According to one-shot HSE06 on r2SCAN+rVV10 orbitals and geometries, a free-standing (100) slab of polar orthorhombic (Pca21) Hf₀.₅Zr₀.₅O₂ with 4 cation layers (c as the polar axis, Hf and Zr alternating plane by plane, 2 O removed from each face of the 26 Å² slab cell with 2 F added for each one) (remark: not checked against measurements) has a surface energy (mean of both faces, relative to the crystal and free HF and H2O at 0 K) of -1.09 J/m2, an energy relative to the bulk monoclinic (P21/c) phase and free HF and H2O at 0 K of -366.5 meV per cation, an energy of the crystal that it was cut from relative to the bulk monoclinic (P21/c) phase of 66.1 meV per cation, an energy change from the bare film (per O replaced by 2 F, taking up HF and giving off H2O, negative if favorable) of -1.988 eV and a change in ionisation energy from the bare film (from the bulk band edge, mean of both faces) of 1.62 eV.
At the LDA on r2SCAN+rVV10 geometries level, a vacuum-separated ZrO₂ (101) slab containing 8 cation planes and constructed from the tetragonal structure (space group P42/nmc) (indexing cell: 3.6 × 3.6 × 5.2 Å, adsorbates: none) (remark: not checked against measurements) shows a surface energy (mean of both faces) of 1.41 J/m2, an energy relative to the bulk monoclinic (P21/c) phase of 305.1 meV per cation, an energy of the crystal that it was cut from relative to the bulk monoclinic (P21/c) phase of 54.7 meV per cation and a magnitude of the difference between its faces' vacuum levels of 0.00 eV.
According to LDA on r2SCAN+rVV10 geometries, a free-standing (101)-oriented anatase TiO₂ film (I41/amd, 4 cation layers thick) (pristine surfaces, 2D lattice optimized, areas of the initial as-cut cell) (remark: not checked against measurements) has a surface energy (mean of both faces) of 0.75 J/m2 and a magnitude of the difference between its faces' vacuum levels of 0.00 eV.
At the HSE06 on r2SCAN+rVV10 geometries level, a free-standing HfO₂ slab (parent phase: monoclinic P21/c, orientation: (011), cation layers: 8) (adsorbate-free) (remark: not checked against measurements) shows a surface energy (mean of both faces) of 1.61 J/m2, an energy relative to the bulk monoclinic (P21/c) phase of 468.1 meV per cation and a magnitude of the difference between its faces' vacuum levels of 0.00 eV.
According to r2SCAN+rVV10, free-standing GeO₂ in the rutile structure (P42/mnm, (001) slab, thickness = 3 cation layers) (clean slab with symmetry constraints) (remark: not checked against measurements; keeps its phase only while its symmetry is held) has a surface energy (mean of both faces) of 2.75 J/m2, an energy relative to the bulk rutile (P42/mnm) phase of 2221.6 meV per cation, an energy above the lowest structure found for this film of 214 meV per cation and a magnitude of the difference between its faces' vacuum levels of 0.00 eV.
At the r2SCAN+rVV10 level, a free-standing (100) film of 9 cation layers cut from rock salt (Fm-3m) GaN (bare) (remark: not checked against measurements) shows a surface energy (mean of both faces) of 1.40 J/m2, an energy relative to the bulk wurtzite (P63mc) phase of 1040.7 meV per cation, an energy of the crystal that it was cut from relative to the bulk wurtzite (P63mc) phase of 867.8 meV per cation and a magnitude of the difference between its faces' vacuum levels of 0.00 eV.
At the optB88-vdW//rev-vdW-DF2 level, the (101) surface of PtSi in Pnma (outer planes as cut: Si/Pt2/Pt/Pt at depths of 0.0/0.2/1.7/1.8 Å, axes: 5.7 × 3.6 × 6.0 Å) (remark: not checked against measurements) shows a surface energy (at mid-range chemical potentials) of 1.61 J/m2.